{"formula": "α-Al2O3", "sg": "R-3c", "case": "Sb on Al's site, in its lowest form at each charge", "xc": "r²SCAN", "remark": "not checked against measurements", "lowest principal value of the elastic dipole (positive if it expands the crystal) (charge 0) [eV]": 14.5, "middle principal value of the elastic dipole (positive if it expands the crystal) (charge 0) [eV]": 27.8, "highest principal value of the elastic dipole (positive if it expands the crystal) (charge 0) [eV]": 27.8}
{"formula": "β-Si₃N₄", "case": "Mn at an interstitial site (Mnᵢ), ground-state configuration along the migration path", "xc": "PBEsol", "remark": "the supercell may bias an open shell's anisotropy; not checked against measurements", "lowest principal value of the elastic dipole (positive if it expands the crystal) (charge 0) [eV]": -0.6, "middle principal value of the elastic dipole (positive if it expands the crystal) (charge 0) [eV]": -0.6, "highest principal value of the elastic dipole (positive if it expands the crystal) (charge 0) [eV]": 12.2}
{"formula": "InGaZnO₄", "sg": "P2/m", "case": "O self-interstitial (Oᵢ), cation-ordered structure, lowest-energy configuration for each charge state", "xc": "HSE06", "remark": "not checked against measurements", "lowest principal value of the elastic dipole (positive if it expands the crystal) (charge -2, Fermi level at the valence band top) [eV]": -0.4, "middle principal value of the elastic dipole (positive if it expands the crystal) (charge -2, Fermi level at the valence band top) [eV]": 11.3, "highest principal value of the elastic dipole (positive if it expands the crystal) (charge -2, Fermi level at the valence band top) [eV]": 16.1}
{"formula": "3C-SiC", "case": "Pt at an interstitial site (Ptᵢ), ground-state configuration along the migration path", "xc": "HSE06", "remark": "not checked against measurements", "lowest principal value of the elastic dipole (positive if it expands the crystal) (charge 0) [eV]": 19.8, "middle principal value of the elastic dipole (positive if it expands the crystal) (charge 0) [eV]": 26.1, "highest principal value of the elastic dipole (positive if it expands the crystal) (charge 0) [eV]": 45.1}
{"formula": "bixbyite In2O3", "sg": "Ia-3", "case": "Ti on In's site next to interstitial O, in its lowest form at each charge", "xc": "r²SCAN", "remark": "not checked against measurements", "lowest principal value of the elastic dipole (positive if it expands the crystal) (charge -1, Fermi level at the valence band top) [eV]": -1.9, "middle principal value of the elastic dipole (positive if it expands the crystal) (charge -1, Fermi level at the valence band top) [eV]": 3.3, "highest principal value of the elastic dipole (positive if it expands the crystal) (charge -1, Fermi level at the valence band top) [eV]": 7.1}
{"formula": "cubic diamond (C)", "case": "complex formed by a substitutional B dopant and a substitutional B dopant (BC–BC), energetically preferred configuration in each charge state", "xc": "HSE06", "remark": "the pair may not be bound", "lowest principal value of the elastic dipole (positive if it expands the crystal) (charge -2, Fermi level at the valence band top) [eV]": 11.1, "middle principal value of the elastic dipole (positive if it expands the crystal) (charge -2, Fermi level at the valence band top) [eV]": 11.1, "highest principal value of the elastic dipole (positive if it expands the crystal) (charge -2, Fermi level at the valence band top) [eV]": 11.4}
{"formula": "diamond cubic Si", "sg": "Fd3̄m", "case": "complex formed by a substitutional N dopant and N at an interstitial site (N_Si–Nᵢ), energetically preferred configuration in each charge state", "xc": "r²SCAN", "lowest principal value of the elastic dipole (positive if it expands the crystal) (charge 0) [eV]": -21.9, "middle principal value of the elastic dipole (positive if it expands the crystal) (charge 0) [eV]": -9.0, "highest principal value of the elastic dipole (positive if it expands the crystal) (charge 0) [eV]": -4.9}
{"formula": "monoclinic HfO2", "sg": "P21/c", "case": "W on Hf's site, in its lowest form at each charge", "xc": "r²SCAN", "remark": "not checked against measurements", "lowest principal value of the elastic dipole (positive if it expands the crystal) (charge +2, Fermi level at the valence band top) [eV]": -12.3, "middle principal value of the elastic dipole (positive if it expands the crystal) (charge +2, Fermi level at the valence band top) [eV]": -4.6, "highest principal value of the elastic dipole (positive if it expands the crystal) (charge +2, Fermi level at the valence band top) [eV]": -2.0}
{"formula": "alpha-quartz SiO2", "sg": "P3221", "case": "F on O's site next to a vacancy of Si, in its lowest form at each charge", "xc": "HSE06", "remark": "not checked against measurements", "lowest principal value of the elastic dipole (positive if it expands the crystal) (charge +1, Fermi level at the valence band top) [eV]": -12.5, "middle principal value of the elastic dipole (positive if it expands the crystal) (charge +1, Fermi level at the valence band top) [eV]": 0.8, "highest principal value of the elastic dipole (positive if it expands the crystal) (charge +1, Fermi level at the valence band top) [eV]": 5.2}
{"formula": "monoclinic ZrO₂", "case": "complex formed by a Cl dopant on an O site and an O monovacancy (ClO–VO), energetically preferred configuration in each charge state", "xc": "DD-r2SCAN", "remark": "the supercell may bias an open shell's anisotropy; not checked against measurements", "lowest principal value of the elastic dipole (positive if it expands the crystal) (charge +2, Fermi level at the valence band top) [eV]": -1.7, "middle principal value of the elastic dipole (positive if it expands the crystal) (charge +2, Fermi level at the valence band top) [eV]": 4.4, "highest principal value of the elastic dipole (positive if it expands the crystal) (charge +2, Fermi level at the valence band top) [eV]": 15.2}
{"formula": "β-Ga2O3", "sg": "C2/m", "case": "As on O's site, in its lowest form at each charge", "xc": "HSE06", "remark": "not checked against measurements", "lowest principal value of the elastic dipole (positive if it expands the crystal) (charge -1, Fermi level at the valence band top) [eV]": 17.0, "middle principal value of the elastic dipole (positive if it expands the crystal) (charge -1, Fermi level at the valence band top) [eV]": 18.7, "highest principal value of the elastic dipole (positive if it expands the crystal) (charge -1, Fermi level at the valence band top) [eV]": 30.4}
{"formula": "hexagonal GaN", "case": "Li dopant on a Ga site (LiGa), energetically preferred configuration in each charge state", "xc": "HSE06", "remark": "not checked against measurements", "lowest principal value of the elastic dipole (positive if it expands the crystal) (charge -1, Fermi level at the valence band top) [eV]": 2.2, "middle principal value of the elastic dipole (positive if it expands the crystal) (charge -1, Fermi level at the valence band top) [eV]": 3.6, "highest principal value of the elastic dipole (positive if it expands the crystal) (charge -1, Fermi level at the valence band top) [eV]": 3.6}
{"formula": "ordered Hf₀.₅Zr₀.₅O₂", "sg": "Pc", "case": "Sr dopant on a Hf site (SrHf), ordered alloy, lowest-energy configuration for each charge state", "xc": "HSE06", "remark": "not checked against measurements", "lowest principal value of the elastic dipole (positive if it expands the crystal) (charge -2, Fermi level at the valence band top) [eV]": 13.9, "middle principal value of the elastic dipole (positive if it expands the crystal) (charge -2, Fermi level at the valence band top) [eV]": 21.0, "highest principal value of the elastic dipole (positive if it expands the crystal) (charge -2, Fermi level at the valence band top) [eV]": 26.7}
{"formula": "wurtzite AlN", "case": "Si dopant on an Al site (SiAl), energetically preferred configuration in each charge state", "xc": "HSE06", "remark": "not checked against measurements", "lowest principal value of the elastic dipole (positive if it expands the crystal) (charge -1, Fermi level at the valence band top) [eV]": 1.0, "middle principal value of the elastic dipole (positive if it expands the crystal) (charge -1, Fermi level at the valence band top) [eV]": 3.8, "highest principal value of the elastic dipole (positive if it expands the crystal) (charge -1, Fermi level at the valence band top) [eV]": 8.5}